Calculated properties

[DFT (PBEsol)] copper (Cu) (space group Fm-3m), O atom adsorption on the (111) surface, unreconstructed vicinal (557), A-type steps, 12.4 Å terraces, one O per 7.6 Å of step, O in an fcc site at the step, bound to 1 edge and 2 terrace Cu atoms (remark: not checked against measurements; on a coarse k-mesh; may be a saddle): energy relative to the most stable step site = 0.17 eV